With r2SCAN meta-GGA, we obtain for Cl₂F₂KV (P4/mmm) a heat of formation of -2.57 eV per atom.
With r2SCAN meta-GGA, we obtain for BaGa₃Sr₂ (P1̄) a heat of formation of -0.48 eV per atom.
With HSE06+D3(BJ), we obtain for Cl₃LiZn (Cmc2₁) a heat of formation of -1.64 eV per atom.
With DFT-LDA, we obtain for Br₆NiSr (R3̄m) (remark: doubtful: it relaxed to a cell whose proportions differ from the given one's by over 8%) a heat of formation of -1.23 eV per atom.
Calculations on Hf₂N₃V (Immm) with r2SCAN meta-GGA yield a heat of formation of -1.71 eV per atom.
Calculations on GePb₃S₃Se (Pmmm) with HSE06 hybrid DFT yield a heat of formation of -0.42 eV per atom.
Calculations on PdPtSe₃Te₃Ti (R3) with vdW-DF-cx (remark: doubtful: it includes the strain energy of another functional's geometry) yield a heat of formation of -0.44 eV per atom.
With rVV10, we obtain for NSc₂ (R3̄m) a heat of formation of -1.31 eV per atom.